Simulation summary

amorphous SiO2 slab bearing 4.1 OH per square nanometer of surface, band of the O-H stretch of hydrogen-bonded OH bonded to Si (the highest in wavenumber of 3 such; one mode per cell) at the reacting site after the step O-H* + SiMe3(NEt2) → O-SiMe2(NEt2)* + CH4, 1.5 nm² cell | PBEsol (remark: such values missed their lab check in r2SCAN+rVV10; one small patch, and a learned potential made the glass; the product may have lower forms) | band position (harmonic approximation) 3114 cm^-1